Computed values

* bare Si0.5Ge0.5(100), with buckled dimers (p(2×2)), I atom (bonded to Si) of intact adsorbed SiH2I2, coverage 0.82 per nm²: r2SCAN ΔSCF on r2SCAN+rVV10 geometries (remark: not checked against measurements; one random arrangement of the alloy; at best metastable, as a reacted form is lower) I 3d5/2 CLS in the initial-state approximation, relative to I bonded to Si in isolated SiH2I2 molecules 0.75 eV